Simulation summary

| compound | symmetry | theory | remark | magnetization M [μB/atom] |
|---|---|---|---|---|
| MnHfCa2O6 | No. 225 | r2SCAN | - | 0.00 |
| 2H-AgNiO2 | P63/mmc | AM05 | - | 0.14 |
| NiPtCoCu | No. 47 | WC | - | 0.68 |
| CeVO3 (cerium(III) vanadium(III) oxide) | No. 221 | TPSS | doubtful | 0.59 |